First-principles data

PBEsol run on B₂GaAl₂N₅ in I-4m2 finished: volume = 8.6 Å³/atom